WSSe [P3̄m1, #164], under biaxial strain of +2% in the (0001) plane; PBE+D3(BJ); cell length a: 3.278 Å; cell length c: 24.74 Å; ρ_calc: 8.508 g/cm3; average nearest-neighbor distance: 2.465 Å; shortest center-to-vertex distance in the Se coordination polyhedron: 2.540 Å; distance from Se to its farthest first-shell neighbor: 2.541 Å